Calculated properties

compound & space group & case & functional & remark & substitution energy [eV] \\
\hline
tetragonal Ti4AuIn3 & No. 123 & Zn(In) center (site 2 of 2), 1 out of 12 & GGA-PBEsol & - & 0.1 \\
Au3Ag3Ga & P63/m & Cd substituting for Ga, 1 in 4 & r2SCAN+SOC & doubtful: it includes the strain energy of another functional's geometry & -0.3 \\
tetragonal Ba2MnWO6 & No. 139 & Ta(W) center, 1 out of 4 & r²SCAN & not the ground state; doubtful: it includes the strain energy of another functional's geometry & -2.2 \\
trigonal Pd2In3 & No. 164 & Li(In) center (6-fold site), 1 out of 18 & MACE-MPA-0 (machine-learned potential) & - & -0.2 \\